Computed values

## entrance-channel complex of the gas-phase NiCl2 + N2H4 → Ni(NH2NH)Cl + HCl protolysis, spin multiplicity 3
ωB97X-D3(BJ) results
S − S(separated reactants) at 298 K and 1 bar: -130.4 J/(mol K)
Hirshfeld charge of the first reactant fragment: -0.26 e
total spin population on the atoms of the first reactant: 1.91

## a-Zr2Al2O7, reaction Al-O + H2O → Al-OH + H-O of one molecule with one Al-O bond, scission of one typical 1.82 Å bond, first shell of attacked Al: 5 O, of departing O: 1 Al + 2 Zr, O-centered angles involving this bond 108° and 136°
r²SCAN+rVV10 results
remark: barely checked against measurements; a learned potential made the glass; other bonds change too; probably about 0.2 eV too low, to judge by coupled cluster on molecules; the search is unsure in glasses with a metal; includes the molecule's move from another atom, where it may react more easily; next to no barrier is left with zero-point energy; the attacked bond doesn't fully break; a higher saddle may lie on the way
activation energy relative to the molecule's lowest-energy state next to the bond: 0.09 eV

## the reaction Ru(cyclo[CH2CHCHCHCHCH])* → Ru* + cyclo[CH2CHCHCHCHCH]* on Al-terminated RuAl(100)
RPBE//rev-vdW-DF2 results
remark: this method puts whole depositions too far uphill
energy of reaction with all species adsorbed separately: 0.79 eV

## 4H-SiC (space group P6₃mc) in which Ge replaces 2.08% of the C atoms (1.0×10²¹ cm⁻³), neutral dopant in a periodic supercell, quasi-cubic site with 4 Si neighbors, undoped r2SCAN lattice parameters, 3m site symmetry, without SOC
TASK on r²SCAN geometries results
remark: not checked against measurements; another form is close in energy, and other methods may prefer it
ratio of doped to pristine conduction band velocity where EF would lie with one electron per dopant, corrected for the array's zone folding: 0.97
unfolded conduction band (CB) weight at the Fermi level for an electron density equal to the dopant density: 94 %
proportion of conduction-band wavefunction weight on Ge sites at EF assuming one electron per dopant: 1.7 %
percentage contribution of the replaced atom to the undoped conduction band, at the level it would fill to if each dopant gave one electron: 1.0 %

## polar orthorhombic (Pca21) ZrO2 with Al on 6.25% of the cation sites and compensating vacancies on 1.56% of the O sites, (001) film at -1% biaxial strain, one quasi-random Zr30Al2O63 cell, uniform polarization reversal through the tetragonal structure
r2SCAN meta-GGA results
remark: the same calculation in r2SCAN+rVV10 missed its lab check; real films switch at far lower fields
theoretical intrinsic coercivity from the steepest slope of the polarization-reversal path, forward: 9.2 MV/cm
Ec (intrinsic, max. path slope, backward): 5.0 MV/cm

## 5-layer stack of WSe2 in AbA CaC BcB CbC BaB stacking, stacking order: bottom → top, anions: uppercase
HSE06 on r²SCAN+rVV10 geometries results
remark: not checked against measurements
conduction-band minimum (CBM) located 0.53 of the way from Γ to K, measured from the upper-surface vacuum level: -3.640 eV
layer 1 character of the conduction-band minimum (bottom layer = 1): 3 %
layer 2 character of the conduction-band minimum (bottom layer = 1): 16 %
layer 3 character of the conduction-band minimum (bottom layer = 1): 38 %
layer 4 character of the conduction-band minimum (bottom layer = 1): 34 %
layer 5 character of the conduction-band minimum (bottom layer = 1): 9 %

## single Zr-for-Al substitution in the surface plane of Al3Sc(111) with mixed Al/Sc termination
r²SCAN+rVV10 on rescaled rev-vdW-DF2 geometries results
remark: the same calculation in rev-vdW-DF2 missed its lab check on pure metals
Zr_Al defect formation energy with chemical potentials from solid Zr and solid Al: 0.81 eV
ΔE_seg (this site minus the equivalent site at 4.9 Å depth): -0.39 eV

## hexagonal InP (indium(III) phosphide) (P6_3mc, no. 186), slip by 1/3[-12-10] on (10-10), slip between the closely spaced atomic planes, d = 1.20 Å
r2SCAN meta-GGA results
remark: not checked against measurements
unstable stacking-fault energy, relaxed only along the normal: 1640 mJ/m²
u_max/u_slip on the γ-line, with relaxation only perpendicular to the slip plane: 0.5
theoretical shear strength from the maximum slope of the γ-surface slip path, with relaxation only perpendicular to the slip plane: 18.49 GPa

## polar orthorhombic (Pca21) ZrO2 with Ti on 12.5% of the cation sites, (111) film at +2% biaxial strain, one quasi-random Zr28Ti4O64 cell, single domain, axis 1 the long one and 3 along the polarization as counted from fluorite
r²SCAN+rVV10 results
remark: not checked against measurements; the polar phase is strongly distorted
piezoelectric tensor component e33: -2.94 C/m2
piezoelectric tensor component e31: -4.20 C/m2
piezoelectric tensor component e32: -3.24 C/m2
piezoelectric tensor component e15: -0.50 C/m2
piezoelectric tensor component e24: 0.76 C/m2

## amorphous In-Ga-Zn oxide (In:Ga:Zn = 4:1:1), O atom (bonded to 3 In at 2.07 to 2.13 Å), defect-free, quenched sample 2
r2SCAN meta-GGA results
remark: such values missed their lab check; a learned potential made the glass
nuclear quadrupole coupling constant C_Q of ¹⁷O: 3.97 MHz
η (EFG): 0.38

## CH3NH* → CH2NH* + H* on Mo(111)
r²SCAN+rVV10//rev-vdW-DF2 results
remark: not checked against measurements
energy of reaction with all species adsorbed separately: -0.26 eV

## amorphous SiO2 with 4.1 OH groups/nm², Mo atom (in a molecule with no bond to the surface; bonded to 6 C) of intact adsorbed Mo(CO)6, at a coverage of 0.69/nm²
r²SCAN ΔSCF on r²SCAN+rVV10 geometries results
remark: not checked against measurements; one small patch, and a learned potential made the glass; the surface is metastable, as it has a lower form; less sure for a transition metal in a compound
core-level Mo 3d5/2 binding-energy shift (relative to Mo bonded to 6 C in gaseous hexacarbonylmolybdenum): -0.51 eV
initial-state part of the Mo 3d5/2 shift (relative to Mo bonded to 6 C in gaseous hexacarbonylmolybdenum): 0.12 eV
final-state (screening) part of the Mo 3d5/2 shift (relative to Mo bonded to 6 C in gaseous hexacarbonylmolybdenum): -0.63 eV